Simulation summary

MnAu5Cu2 (Pbam) was studied in DFT-PBEsol, where its N(E) within ~0.4 eV of EF equals 0.362 states/eV per atom, its spin polarisation near the Fermi level equals -22.67 % and its maximum spin magnetic moment on a single atom equals 3.906 μB. An indium-for-aluminum substitution (next to 10 Al and 3 Co) in Co2Al5 (#194) (1 of 20 replaced) was studied in DFT (LDA), where its N(E) within ~0.4 eV of EF equals 0.294 states/eV per atom. A neutral tantalum vacancy defect in Ti3TaN (#221) (40-atom supercell) was studied in hybrid DFT (HSE06), where its N(E) within ~0.4 eV of EF equals 0.472 states/eV per atom. A neutral nickel-on-scandium antisite in ScNi3B2 (#74) (36-atom supercell) was studied in DFT (r2SCAN), where its N(E) within ~0.4 eV of EF equals 0.449 states/eV per atom. FeCo4Ni2Pd (#6) was studied in DFT-PBEsol, where its N(E) within ~0.4 eV of EF equals 1.081 states/eV per atom, its spin polarisation near the Fermi level equals -62.27 %, its maximum spin magnetic moment on a single atom equals 2.594 μB and its mixing energy relative to FeCo4Pd3 and FeCo4Ni3 in the Pm structure equals 11.00 meV/atom. Ag substituting for Bi in Ti6NbBi (Amm2) (1 in 4) was studied in DFT (r2SCAN), where its N(E) within ~0.4 eV of EF equals 1.187 states/eV per atom. Within hybrid DFT (HSE06), a thallium-for-indium substitution in Ir3InB (#166) (1 of 7 replaced) is found to have a N(E) within ~0.4 eV of EF of 0.316 states/eV per atom. A neutral scandium-on-copper antisite in ScCu4P2 (#136) (28-atom supercell) was studied in DFT-PBEsol, where its N(E) within ~0.4 eV of EF equals 0.283 states/eV per atom. Within HSE12s, CaPt3P (#6) is found to have a N(E) within ~0.4 eV of EF of 0.389 states/eV per atom. Within rVV10, CuPd7Ag10 (P1) (far pair) is found to have a N(E) within ~0.4 eV of EF of 0.403 states/eV per atom. Within WC, a neutral manganese vacancy defect in Sc2MnNi2 (#12) (30-atom supercell) is found to have a N(E) within ~0.4 eV of EF of 0.947 states/eV per atom, a spin polarisation near the Fermi level of -4.10 %, a total spin moment ms of the cell of 3.238 μB and a maximum spin magnetic moment on a single atom of 3.223 μB. α-diniobium carbide (#62) was studied in hybrid DFT (HSE06), where its N(E) within ~0.4 eV of EF equals 0.228 states/eV per atom. Within DFT (r2SCAN), ScHfPt4Si2 (#38) is found to have a N(E) within ~0.4 eV of EF of 0.301 states/eV per atom. Within DFT-PBEsol, a tungsten-for-tantalum substitution (site 4 of 5) in Ta7Mo (#47) (1 of 28 replaced) is found to have a N(E) within ~0.4 eV of EF of 1.122 states/eV per atom. Within optB88-vdW, HfPt4Se10 (#164) is found to have a N(E) within ~0.4 eV of EF of 0.207 states/eV per atom. TiAu4 (C2/m) was studied in v2-sregTM, where its N(E) within ~0.4 eV of EF equals 0.728 states/eV per atom. Sb substituting for Sn in SnC (R-3m) (1 in 14) was studied in DFT-PBEsol, where its N(E) within ~0.4 eV of EF equals 0.210 states/eV per atom. A nitrogen-for-sulfur substitution (next to 1 Co and 3 Ni) in FeCoNi4S8 (#119) (1 of 16 replaced) was studied in r2SCAN+rVV10+SOC, where its N(E) within ~0.4 eV of EF equals 0.504 states/eV per atom. Within DFT-PBEsol, SnGe5C2 (#8) (remark: doubtful: it relaxed to a cell whose proportions differ from the given one's by over 8%) is found to have a N(E) within ~0.4 eV of EF of 0.076 states/eV per atom. A neutral hafnium vacancy defect (site 4 of 4) in Hf4CN3 (#12) (48-atom supercell) was studied in DFT-PBEsol, where its N(E) within ~0.4 eV of EF equals 0.234 states/eV per atom. La3In3Ga (#2) was studied in DFT (r2SCAN), where its N(E) within ~0.4 eV of EF equals 0.774 states/eV per atom. A gold-for-nickel substitution in NiAs-type nickel polonide (1 of 16 replaced) was studied in DFT (r2SCAN), where its N(E) within ~0.4 eV of EF equals 0.614 states/eV per atom. Within hybrid DFT (HSE06), a cadmium-for-zinc substitution in SrIrZnO5 (#15) (1 of 4 replaced) is found to have a N(E) within ~0.4 eV of EF of 0.005 states/eV per atom, a total spin moment ms of the cell of 12 μB and a maximum spin magnetic moment on a single atom of 1.368 μB. Fe6CoGe (#123) was studied in DFT-PBEsol, where its N(E) within ~0.4 eV of EF equals 0.862 states/eV per atom, its spin polarisation near the Fermi level equals -18.80 % and its maximum spin magnetic moment on a single atom equals 2.409 μB. Within BEEF-vdW, a lead-for-aluminum substitution in La6Al2NO (#225) (1 of 8 replaced) is found to have a N(E) within ~0.4 eV of EF of 0.646 states/eV per atom. A neutral lanthanum vacancy defect (site 1 of 3) in La5YIn6 (#12) (24-atom supercell) was studied in hybrid DFT (HSE06), where its N(E) within ~0.4 eV of EF equals 0.589 states/eV per atom. A neutral nitrogen-on-silicon antisite in Ti4AuSiN2 (#187) (32-atom supercell) was studied in DFT (r2SCAN), where its N(E) within ~0.4 eV of EF equals 0.446 states/eV per atom. An iodine-for-tellurium substitution (site 1 of 2) in SnTe2 (tin ditelluride) (#186) (1 of 16 replaced) was studied in r2SCAN-L, where its N(E) within ~0.4 eV of EF equals 0.392 states/eV per atom. Within hybrid DFT (HSE06), a nickel-for-palladium substitution (4-fold site) in ZrPd6Si4 (#187) (1 of 18 replaced) is found to have a N(E) within ~0.4 eV of EF of 0.311 states/eV per atom. Within DFT-PBEsol, a neutral phosphorus vacancy defect in Nb4GaC2P (#187) (32-atom supercell) is found to have a N(E) within ~0.4 eV of EF of 0.412 states/eV per atom. Within mBEEF, Ta3Fe8Sn (#160) is found to have a N(E) within ~0.4 eV of EF of 0.766 states/eV per atom, a spin polarisation near the Fermi level of -15.81 % and a maximum spin magnetic moment on a single atom of 2.007 μB. Within HISS, Sr2MgPd3Ge4 (#21) is found to have a N(E) within ~0.4 eV of EF of 0.367 states/eV per atom.